DFT results

Within optB86b-vdW, HfVTi2O8 in #35 (remark: doubtful: the average over energy may be far from the value at the Fermi level itself, and can even change the other way) is found to have a density of states within about 0.4 eV of the Fermi energy of 0.281 states/eV per atom.
GeSSe in #156 was studied in LDA (remark: without LO-TO splitting), where its maximum zone-center phonon frequency (no LO-TO splitting) equals 348 cm^-1.
CsKBr2 in P-3m1 (-0.75% biaxial strain in the (0001) plane) was studied in GW (G₀W₀@PBE), where its calculated band gap Eg equals 6.63 eV.
ZrHg3 in #221 was studied in r²SCAN, where its density of states within about 0.2 eV of the Fermi energy equals 0.829 states/eV per atom and its mean carrier speed at the Fermi energy equals 3.974 10⁵ m/s.
Sn2CSi5 in Cmm2 (-3% uniaxial strain along [100], other dimensions held) was studied in PBEsol (remark: doubtful), where its strain energy Es equals 8.287 meV per atom.
MgCuPCl in #25 (external pressure of 6 GPa) was studied in PBE, where its density of states within about 0.2 eV of the Fermi energy equals 0.211 states/eV per atom and its mean carrier speed at the Fermi energy equals 5.075 10⁵ m/s.
Within PET-OMat-S (machine-learned potential), AgCrS2 in R3m (-4.5% biaxial strain in the (0001) plane) is found to have a strain energy Es of 27.57 meV per atom and an average in-plane normal stress (+ tensile, − compressive) of -5.599 GPa.
hcp platinum was studied in PBE, where its density of states within about 0.2 eV of the Fermi energy equals 1.937 states/eV per atom, its mean carrier speed at the Fermi energy equals 3.644 10⁵ m/s and its total energy with respect to the face-centered cubic phase equals 54.55 meV per atom.
Within PBEsol, PdNiGe2 in #11 (uniaxially strained by -0.75% along [010]) is found to have a density of states within about 0.2 eV of the Fermi energy of 0.351 states/eV per atom and a uniaxial stress (tension positive) of -0.704 GPa.
Ti2NbVO8 in #12 was studied in CHGNet 0.3.0 (machine-learned potential), where its cell volume per atom equals 11.2 Å³ per atom.
MgZn3O4 in Pm was studied in LDA (remark: doubtful: it includes the strain energy of another functional's geometry), where its E_form equals -2.00 eV per atom.
An atomically thin sheet of Ge2WCrTe6 (under an in-plane biaxial strain of +1.2%) was studied in PBEsol, where its mean NN distance equals 2.606 Å, its thickness excluding van der Waals radii equals 3.379 Å, its d_min(W–first shell) equals 2.754 Å and its largest W–ligand distance in the first coordination shell equals 2.754 Å.
SrPbZr2O6 in #123 was studied in PBE, where its cell volume per atom equals 14.6 Å³ per atom.
Within SevenNet-0 (machine-learned potential), Fe3Co7 in #38 is found to have an E_form of -0.02 eV per atom.
Al3PAsSb in Cm was studied in PET-OMat-S (machine-learned potential), where its E_form equals -0.39 eV per atom.
Within PBEsol, WGeSi in I4mm is found to have a cell volume per atom of 14.2 Å³ per atom.